Calculated properties

Task: estimate the HSE06 result for amorphous Mg53Si47 oxynitride with 5% N (remark: a learned potential made the glass).
Answer: calculated Eg (with band tails) 4.836 eV

Q: What does HSE06 give for amorphous Si62Al23Ta15 oxynitride with 10% N (remark: a learned potential made the glass)?
A: The calculated Eg (with band tails) is 4.207 eV.

Task: estimate the HSE06 result for Si–Y–O–N glass (28.1 at.% Si, 7.5 at.% Y, 58.7 at.% O and 5.8 at.% N) (remark: a learned potential made the glass).
Answer: calculated Eg (with band tails) 5.231 eV

Q: What does r2SCAN give for La₂Si₂O₇ glass (remark: a learned potential made the glass)?
A: The calculated Eg including band tails is 4.61 eV.

Q: What does HSE06 give for Si–Al–Y–O–N glass (16 at.% Si, 13.4 at.% Al, 8.8 at.% Y, 55 at.% O and 6.8 at.% N) (remark: a learned potential made the glass)?
A: The calculated Eg (with band tails) is 4.828 eV.

Q: What does HSE06 give for amorphous Si54Al25Y11Mg10 oxynitride with 6% N (remark: a learned potential made the glass)?
A: The calculated Eg (with band tails) is 5.085 eV.

Q: What does HSE06 give for Si–Ta–Y–O glass (27.6 at.% Si, 3 at.% Ta, 2.7 at.% Y and 66.7 at.% O) (remark: a learned potential made the glass)?
A: The calculated Eg (with band tails) is 5.539 eV.

Task: estimate the HSE06 result for Si–Sc–Y–Al–O glass (20.5 at.% Si, 10.4 at.% Sc, 2.9 at.% Y, 2.2 at.% Al and 64.1 at.% O) (remark: a learned potential made the glass).
Answer: calculated Eg (with band tails) 5.667 eV